First-principles data

(111) surface of aluminum, initially bare, with 7.3 bromine atoms added per square nanometer, recoil ejection of AlBr2 from the surface, kick along the outward normal to the group AlBr2 as a whole, which has 2 Al-Br bonds to the surface and whose Al lies 1.27 Å below the highest atom, 0.83 nm² cell at 0 K, one trajectory after a recoil of 3.434 eV, the departing fragment being the kicked atoms with any ligands that hung on them, less any that have broken away | r2SCAN molecular dynamics | greatest force pulling the departing fragment back 2.54 eV/Å | Δz of the departing fragment at the maximum restoring force 1.29 angstrom
rearranged form of bare monoclinic HfO2(001), then modified (added HCl: 0.9 per nm²), recoil ejection of HfCl from the surface, kick along the outward normal to the group HfCl as a whole with ligands that it shared with its neighbours, which has 5 Hf-O and 1 Cl-Hf bonds to the surface and whose Hf lies 1.97 Å below the highest atom, 1.06 nm² cell at 0 K, one trajectory after a recoil of 18.75 eV, the departing fragment being the kicked atoms with any ligands that hung on them, less any that have broken away | r2SCAN molecular dynamics | greatest force pulling the departing fragment back 6.00 eV/Å | Δz of the departing fragment at the maximum restoring force 2.73 angstrom